Computed values

According to optB88-vdW, the (100) tetragonal ScAuAg surface [P4/nmm] (7.0 Å thick film) has a density of states within about 0.2 eV of the Fermi level of 0.629 states/eV per atom.
According to AM05, a Cd substitutional on Ti (site 2 of 2) in tetragonal TiAl3 [I4/mmm] (dopant: Cd, 25%) has a density of states within about 0.4 eV of the Fermi level of 0.481 states/eV per atom.
According to SOGGA11, orthorhombic MnSbS2Cl [Pnma] (remark: not the ground state) has a largest spin moment on one atom of 4.425 μB.
According to HSE06 hybrid DFT, the (11-20) rhombohedral SrIn2SnO6 surface [R-3] (11.1 Å thick film) has a mean distance to the nearest neighbour of 2.108 Å, a distance between the film's outermost nuclei of 10.16 Å and a shortest distance between two atoms of 1.962 Å.
At the HSE06 hybrid DFT level, a nanosheet of monoclinic TiMnSe4 [C2/m] (2-layer) shows a net magnetic moment of 0.5 μB per atom.
According to vdW-DF-C09, an Y substitutional on Ta (site 2 of 2) in monoclinic TaSe3 [P2_1/m] (1 of 8 replaced) (remark: doubtful: it includes the strain energy of another functional's geometry) has a substitution energy of -1.3 eV.
At the HSE06 hybrid DFT level, a Cd substitutional on Ag in orthorhombic YRhAuAg [Pmmm] (1 of 8 replaced) shows a density of states within about 0.4 eV of the Fermi level of 0.250 states/eV per atom.
At the r2SCAN meta-GGA level, a C substitutional on O in cubic Sc3SnO [Pm-3m] (1 of 8 replaced) shows a lattice constant a of 4.443 Å, a mean distance from the doped site to its 6 nearest neighbours of 2.221 Å and a change in volume per atom of 0.664 %.
At the HISS level, a nanosheet of HfTe5 shows a calculated widest gap near the Fermi level of 1.017 eV and a calculated gap between filled and empty levels of 1.017 eV.
According to DFT (PBEsol), In2GaAsSb2 [I-4m2] has a lowest optical phonon at the zone centre (negative if imaginary) of 42.84 cm⁻¹.
According to PET-OMAD-S (machine-learned potential), the (001) surface of Sc5ZrRu6 [Immm] (6.7 Å film) has a surface energy of 2.1 J/m².
According to r2SCAN+rVV10, the (001) orthorhombic NbMoSi surface [Pnma] (4.0 Å thick film) has a density of states within about 0.2 eV of the Fermi level of 0.895 states/eV per atom.
At the DFT (PBEsol) level, the (100) tetragonal LaNi2BiAs surface [P4/nmm] (4.4 Å thick film) (remark: doubtful: the cells may differ in a second way, such as a distortion that only some of them made, so their differences needn't come from the stated change) shows a surface energy of 0.8 J/m².
At the DFT (PBEsol) level, a neutral Co vacancy defect (site 1 of 5) in monoclinic Co5NiAg2 [Cm] (supercell size: 24 atoms) shows a density of states within about 0.4 eV of the Fermi level of 1.068 states/eV per atom, a spin polarisation near the Fermi level of -68.22 %, a net spin moment of the cell of 25.13 μB and a largest spin moment on one atom of 1.748 μB.
According to r2SCAN meta-GGA, a neutral In vacancy defect (next to 2 Hf, 4 In and 6 Ti) in orthorhombic HfTi5In6 [Immm] (supercell size: 36 atoms) has a mean outward shift of the defect site's first shell of neighbours of -0.035 Å and a largest shift of a host atom of 0.127 Å.
According to DFT-LDA, rhombohedral SrCaIr3Rh [R3m] (remark: doubtful: it includes the strain energy of another functional's geometry) has a formation energy of -0.3 eV per atom.